Simulation summary

PET-OMat-S (machine-learned potential) run on Al5InWO12 (P1, triclinic), -0.5% biaxial strain in the (001) plane finished: mean atomic volume = 9.9 Å3/atom